r2SCAN ΔSCF on r2SCAN+rVV10 geometries run on ZrO2(-111) (monoclinic, hydroxylated, bridging OH at 4.5 nm⁻²), N atom (bonded to 2 C and Ti; one of 2 alike) of intact adsorbed Ti(NMe2)4, areal coverage of 0.75 per square nanometer (remark: its lab check passed, but had no case like this; a bond of the surface opens) finished: N 1s binding energy (referenced to the vacuum level of the adsorbate-free surface, calibrated to one measured line) = 402.47 eV
PBEsol ΔSCF on r2SCAN+rVV10 geometries run on clean (0001) surface of β-Si3N4, surface N atom (bonded to 2 Si, and to C of the adsorbate; 0.2 Å below the adsorbate-free surface's top heavy atom) beside reacted dicobalt hexacarbonyl tert-butylacetylene (split into C12H9Co2O6 (on N and Si) and H (on N)), areal coverage of 0.67 per square nanometer (remark: its lab check passed, but had no case like this; the surface is metastable, as it has a lower form; other products may be lower) finished: N 1s binding energy (referenced to the vacuum level of the adsorbate-free surface, calibrated to one measured line) = 404.17 eV, N 1s core-level shift with respect to the substrate line = 1.35 eV
r2SCAN ΔSCF on r2SCAN+rVV10 geometries run on α-cristobalite SiO2(101) with 4.9 F per nm², N atom (bonded to 2 H and N, and to Si of the surface) of intact adsorbed N2H4, coverage 0.61 per nm² (remark: its lab check passed, but had no case like this) finished: N 1s binding energy (referenced to the vacuum level of the adsorbate-free surface, calibrated to one measured line) = 408.01 eV
RPBE ΔSCF on r2SCAN+rVV10 geometries run on clean (110) surface of molybdenum, N atom (bonded to O and Co, and to 3 Mo of the surface) of intact adsorbed Co(CO)3(NO), areal coverage of 0.89 per square nanometer (remark: its lab check passed, but had no case like this) finished: EB(N 1s) (EF = 0, calibrated to one experimental line) = 398.97 eV